At the r2SCAN+rVV10 level, Rb3Np3ZrS8 in R-3m shows a mean atoms-in-molecules (AIM) charge on Rb of 0.81 e, a mean atoms-in-molecules (AIM) charge on Np of 1.88 e, a mean atoms-in-molecules (AIM) charge on Zr of 2.19 e and a mean atoms-in-molecules (AIM) charge on S of -1.28 e. According to r²SCAN, Sc$_2$Cr$_4$Zn$_3$C$_3$ in C2/c has a largest local spin moment inside an integration sphere of 1.43 μ_B and an altermagnetic stabilisation energy, min E$_{other}$ − min E$_{AM}$ of -10 meV per magnetic atom. According to r²SCAN, La2CoRhGe4 in Amm2 has a single-crystal elastic constant C11 of 168 GPa, a single-crystal elastic constant C12 of 56.1 GPa, a single-crystal elastic constant C13 of 80.2 GPa, a single-crystal elastic constant C22 of 152 GPa, a single-crystal elastic constant C23 of 61.1 GPa and a single-crystal elastic constant C33 of 153 GPa. At the r2SCAN+rVV10 level, Ca$_2$InBi$_5$ in Cmmm shows an unscreened Drude plasma energy of 5.87 eV, a lowest principal unscreened plasma frequency of 5.57 eV, a lowest plasmon energy of 12.93 eV, a quasi-static Q$_{LSPR}$ (−ε$_1$/ε$_2$) at 633 nm of 1.3, a fraction of incident sunlight absorbed by an opaque specimen of 22 % and a fraction of daylight transmitted by a 10-nm-thick film of 25 %. At the HSE06 level, Sr2Cu2ThSe5 in C2/m shows a calculated E$_g$^dir of 1.48 eV, a calculated band gap with SOC of 1.28 eV and a calculated smallest direct gap including spin–orbit coupling (SOC) of 1.47 eV. According to r²SCAN, Ta$_3$Mn$_8$Si in P3m1 has a mean Ta Bader volume of 15.4 Å³, a mean Mn Bader volume of 12.4 Å³ and a mean Si Bader volume of 16.6 Å³. At the r²SCAN level, Cu$_2$SF in R-3m shows a mean Cu Bader volume of 12.7 Å³, a mean S Bader volume of 21.3 Å³ and a mean F Bader volume of 18.8 Å³. At the r²SCAN level, HfTi$_2$NiRh$_2$Al$_3$ in Amm2 shows a ΔE$_f$ of -0.78 eV atom⁻¹. At the r²SCAN level, zirconium molybdate phosphate (Zr$_2$MoO$_4$(PO$_4$)$_2$) in Pbcn shows a mean atomic volume of 15.8 A^3/atom. According to r²SCAN, K$_3$IrF$_6$ in P2$_1$/c has a ΔE$_f$ of -2.52 eV atom⁻¹. According to r²SCAN, Hf$_2$CoSn$_2$ in C2/m has an electronic density of states N(E$_F$) with SO coupling of 0.49 per eV per atom. At the r2SCAN+U level, Sr$_8$MgMn$_6$O$_{20}$ in P1 shows a mean atoms-in-molecules (AIM) charge on Sr of 1.61 e, a mean atoms-in-molecules (AIM) charge on Mg of 1.72 e, a mean atoms-in-molecules (AIM) charge on Mn of 1.88 e and a mean atoms-in-molecules (AIM) charge on O of -1.29 e. According to r²SCAN, SrCu2Sn2 in I4/mmm has a ΔE$_f$ of -0.35 eV atom⁻¹. At the r2SCAN+rVV10 level, LiBiI$_4$ in P2/m shows a ΔE$_f$ of -0.79 eV atom⁻¹. According to r2SCAN+U, Sr$_5$Mn$_3$O$_{12}$F in P6$_3$/m has a mean atoms-in-molecules (AIM) charge on Sr of 1.67 e, a mean atoms-in-molecules (AIM) charge on Mn of 1.95 e, a mean atoms-in-molecules (AIM) charge on O of -1.11 e and a mean atoms-in-molecules (AIM) charge on F of -0.86 e. According to r²SCAN, MgNbRuIr in F-43m has a real dielectric function ε$_1$(633 nm) of 12 and an imaginary part of the dielectric constant at a wavelength of 633 nm of 30.